r2SCAN meta-GGA predicts that the (001) ScPa3N4 surface (space group No. 129) has a surface formation energy of 1.76 J/m².